DFT results

Formula  Symmetry  Case  Theory  E<sub>form</sub> [eV/atom]  expt.
Nd<sub>5</sub>Ge<sub>3</sub>C  P6<sub>3</sub>/mcm  -  r²SCAN  -0.7  -
thallium gallium fluoride TlGaF<sub>6</sub>  R-3  -  r2SCAN+rVV10  -2.5  -
Ba<sub>4</sub>SbAsO  I4mm  -  r2SCAN+rVV10  -1.8  -
A15 AuTi<sub>3</sub>  -  -  r²SCAN  -0.4  -
calcium palladium fluoride CaPdF<sub>4</sub>  I4/mcm  -  r2SCAN+rVV10  -2.8  -
intermetallic Sm<sub>5</sub>TlGa<sub>2</sub>  I4/mcm  NSP calculation  r²SCAN  -0.5  -
intermetallic Ti<sub>3</sub>Co<sub>2</sub>  P4/mmm  -  r²SCAN  -0.3  -
KBaPS4  Pnma  -  r2SCAN+rVV10  -1.4  -
Sr<sub>7</sub>Ag<sub>8</sub>InAs<sub>8</sub>O<sub>32</sub>  P1  -  HSE06  -1.6  -
MgK<sub>2</sub>GeTe<sub>4</sub>  I-42m  -  vdW-DF-cx  -0.7  -
wurtzite-stannite HgCu<sub>2</sub>SiSe<sub>4</sub>  -  -  HSE06  -0.4  -
KNO2  P21/c  -  r²SCAN  -1.0  KNO2 (rhombic): formation enthalpy -88.39 kcal/mol (298 K)
intermetallic Fe<sub>4</sub>Ni  Fmmm  -  r2SCAN+rVV10  0.0  -
intermetallic HfMn<sub>2</sub>  P6<sub>3</sub>/mmc  -  r²SCAN  -0.2  -
gallium aluminum oxide Ga<sub>2</sub>Al<sub>4</sub>O<sub>9</sub>  P-3c1  -  HSE06  -2.7  -
iridarsenite (IrAs2)  P21/c  -  HSE06  -0.7  -